Calculated properties

| Compound | Space group | Theory | Result |
|---|---|---|---|
| CdBeSSe | P3m1 | RPBE | elastic stiffness c13 38.05 GPa; elastic stiffness c33 146.5 GPa; elastic stiffness c44 21.65 GPa; Poisson's ratio from the Hill-averaged bulk and shear moduli 0.322; longitudinal wave speed c_L in a polycrystal 4.465 km s⁻¹; transverse elastic wave velocity in the polycrystal 2.288 km s⁻¹ |
| ScGa2AlO6 | R3 | r2SCAN | elastic stiffness c13 124.6 GPa; elastic stiffness c33 338.1 GPa; elastic stiffness c44 93.10 GPa; Poisson's ratio from the Hill-averaged bulk and shear moduli 0.298; longitudinal wave speed c_L in a polycrystal 8.252 km s⁻¹; transverse elastic wave velocity in the polycrystal 4.423 km s⁻¹ |
| B3NP2 | P3m1 | GFN1-xTB (tight binding) | elastic stiffness c13 88.45 GPa; elastic stiffness c33 542.1 GPa; elastic stiffness c44 127.5 GPa; Poisson's ratio from the Hill-averaged bulk and shear moduli 0.229; empirically predicted hardness H_V 21.41 GPa; longitudinal wave speed c_L in a polycrystal 11.60 km s⁻¹ |
| IrNi | No. 123 | PBEsol | elastic stiffness c13 249.8 GPa; elastic stiffness c33 376.5 GPa; elastic stiffness c44 205.0 GPa; Poisson's ratio from the Hill-averaged bulk and shear moduli 0.297; longitudinal wave speed c_L in a polycrystal 5.450 km s⁻¹; transverse elastic wave velocity in the polycrystal 2.930 km s⁻¹ |
| AlBNAs | No. 156 | r2SCAN | elastic stiffness c13 51.05 GPa; elastic stiffness c33 357.7 GPa; elastic stiffness c44 78.89 GPa; Poisson's ratio from the Hill-averaged bulk and shear moduli 0.211; longitudinal wave speed c_L in a polycrystal 8.539 km s⁻¹; transverse elastic wave velocity in the polycrystal 5.167 km s⁻¹ |
| CaAsTe3 | No. 148 | PBE+D3(BJ) | elastic stiffness c13 9.02 GPa; elastic stiffness c33 11.75 GPa; elastic stiffness c44 14.37 GPa; Poisson's ratio from the Hill-averaged bulk and shear moduli 0.208 |
| HfTaC2 | No. 123 | PBEsol | elastic stiffness c13 113.8 GPa; elastic stiffness c33 686.4 GPa; elastic stiffness c44 197.3 GPa; Poisson's ratio from the Hill-averaged bulk and shear moduli 0.199; longitudinal wave speed c_L in a polycrystal 6.578 km s⁻¹; transverse elastic wave velocity in the polycrystal 4.034 km s⁻¹ |
| Sc5GaN6 | P-3m1 | r2SCAN | elastic stiffness c13 95.36 GPa; elastic stiffness c33 451.8 GPa; elastic stiffness c44 124.8 GPa; Poisson's ratio from the Hill-averaged bulk and shear moduli 0.233; longitudinal wave speed c_L in a polycrystal 9.216 km s⁻¹; transverse elastic wave velocity in the polycrystal 5.439 km s⁻¹ |
| W3MoS8 | P-6m2 | r²SCAN+rVV10 | elastic stiffness c13 10.11 GPa; elastic stiffness c33 48.81 GPa; elastic stiffness c44 15.86 GPa; Poisson's ratio from the Hill-averaged bulk and shear moduli 0.213 |
| LuGaO3 | No. 161 | LDA | elastic stiffness c13 104.1 GPa; elastic stiffness c33 184.7 GPa; elastic stiffness c44 69.74 GPa; Poisson's ratio from the Hill-averaged bulk and shear moduli 0.313; longitudinal wave speed c_L in a polycrystal 5.455 km s⁻¹; transverse elastic wave velocity in the polycrystal 2.847 km s⁻¹ |
| RbBiO2 | R-3m | PBEsol | elastic stiffness c13 44.80 GPa; elastic stiffness c33 116.5 GPa; elastic stiffness c44 33.11 GPa; Poisson's ratio from the Hill-averaged bulk and shear moduli 0.281; longitudinal wave speed c_L in a polycrystal 4.111 km s⁻¹; transverse elastic wave velocity in the polycrystal 2.271 km s⁻¹ |
| InGaAlP3 | No. 156 | PBEsol | elastic stiffness c13 42.25 GPa; elastic stiffness c33 156.7 GPa; elastic stiffness c44 36.83 GPa |